Computed values

With DFT (PBEsol), we obtain for Sn5Zn (Cmmm) an E_form of 0.05 eV/atom.
Calculations on InYAg2I6 (R3) with DFT (r2SCAN) yield a calculated density of 5.158 g cm⁻³, a mean NN distance of 3.083 Å, a lattice parameter a of 7.803 Å, a unit-cell parameter c of 21.63 Å and an average distance d_avg from Ag to the 6 nearest atoms of 3.093 Å.
Calculations on Ga3Hg3S3Te2Se (P31m) with DFT (LDA) yield a DOS within ~0.4 eV of E_F of 0.228 states/eV per atom.
With r2SCAN+rVV10, we obtain for ordered In2As0.5P0.5Bi (I-4) (+1.5% biaxial strain in the (001) plane) a calculated electronic band gap of 0.00 eV.
Calculations on VLiF6 (C2/m) (+2.4% uniaxial strain along [001]) with r2SCAN+D3(BJ) yield a volume per atom of 12.5 A^3/atom.
Calculations on Sb4AlNAs4 (I-4) (+0.5% uniaxial strain along [110]) with DFT (r2SCAN) yield a min. optical phonon freq. at Γ (imag. as negative) of 58.38 cm⁻¹.
With DFT (PBEsol), we obtain for SnPd2Zr (P6_3/mmc) a DOS within ~0.2 eV of E_F of 0.623 states/eV per atom, a Hill shear modulus of 54.26 GPa, a Young's modulus (Voigt–Reuss–Hill average) of 146.1 GPa, a stiffness matrix element C11 of 245.9 GPa, a stiffness matrix element C12 of 139.1 GPa and a stiffness matrix element C13 of 103.3 GPa.
As measured, KS (P-62m) has a density of 1.973 g/cm³. Calculations on KS (P-6m2) with hybrid DFT (HSE06) yield a calculated density of 1.895 g cm⁻³, a mean NN distance of 2.689 Å, a lattice parameter a of 5.040 Å, a unit-cell parameter c of 5.669 Å and an average distance from the K site to its 6 nearest neighbors of 3.252 Å.
Calculations on Zr2N2O (I4/mmm) (-0.8% biaxial strain in the (001) plane) with r2SCAN0 yield a calculated minimum direct band gap of 4.221 eV.
With DFT (PBEsol), we obtain for B2 PdAl (Pm-3m) (+2.4% biaxial strain in the (001) plane) a DOS within ~0.2 eV of E_F of 0.325 states/eV per atom and a Fermi velocity averaged over the Fermi surface of 10.19 10⁵ m/s.
With PBEsol+DMFT, we obtain for Ti3InN (Pm-3m) a long-time d-shell moment in the paramagnet (maximum over sites) of 0.267 μ_B, a max. instantaneous d moment of 1.623 μ_B and an effective mass enhancement of 1.339.
With DFT (r2SCAN), we obtain for chalcopyrite Ga0.5Al0.5N (+0.8% biaxial strain in the (100) plane) a total energy per atom referenced to zero strain of 1.067 meV per atom and a mean biaxial stress (tension positive) of 2.244 GPa.